SnCdS2, nanosheet, lattice fixed to that of SnCdSe2 by rSCAN (remark: doubtful) -> ionization potential 6.06 eV
ZrSSe, sheet by PBE+SOC -> ionization potential 5.71 eV
AsSbSTe2, nanosheet, in-plane ε_xx = ε_yy = +1.6% by r2SCAN+D3(BJ) (remark: doubtful) -> ionization potential 5.94 eV
In3Se2S, sheet, +0.5% biaxial strain in its plane by optB86b-vdW (remark: doubtful) -> ionization potential 6.22 eV
Ge2SSe3, sheet by MS2 (remark: doubtful) -> ionization potential 5.57 eV
MgZnPI, nanosheet, uniaxially strained in-plane by +1%, normal to a shortest lattice vector by DFT-LDA (remark: doubtful) -> ionization potential 3.37 eV
ordered HfPtSe1.5S2.5, nanosheet, in-plane ε_xx = ε_yy = +0.75% by DFT (PBE) -> ionization potential 5.70 eV
manganese(III) chloride, nanosheet by DFT (PBE) -> ionization potential 6.32 eV
SnSSe, nanosheet by HSEsol (remark: doubtful) -> ionization potential 6.38 eV
ordered Sb2Se2.5S0.5, nanosheet, ΔL/L_0 = +1.6% along the in-plane direction orthogonal to a shortest lattice vector, other dimensions clamped by DFT (PBEsol) -> ionization potential 5.68 eV
GeBiSbS4, nanosheet by r2SCAN+rVV10 (remark: doubtful) -> ionization potential 5.86 eV
GeSb2S4, nanosheet by rev-vdW-DF2 (remark: doubtful) -> ionization potential 6.19 eV
Pb2Sn2I7Br, sheet, +2% biaxial strain in its plane by DFT-LDA (remark: doubtful) -> ionization potential 6.45 eV
indium monoselenide, nanosheet by LAK -> ionization potential 6.28 eV
HfSSe, sheet by DFT (PBE) -> ionization potential 5.84 eV
BiSbS3, sheet by DFT (PBEsol) -> ionization potential 5.96 eV